r²SCAN gives potassium tetrahydridozincate [Pnma] a mean onsite force constant of the potassium atoms of 29 N/m, a mean onsite force constant of the zinc atoms of 177 N/m and a mean onsite force constant of the hydrogen atoms of 60 N/m.

r2SCAN+U predicts that MnTaO4 [P-1] has a root-mean-square displacement of oxygen atoms along a at 298 K of 0.076 Å, an rms displacement of O along the b axis at 298 K of 0.071 Å and a root-mean-square displacement of oxygen along the c axis at 298 K of 0.077 Å.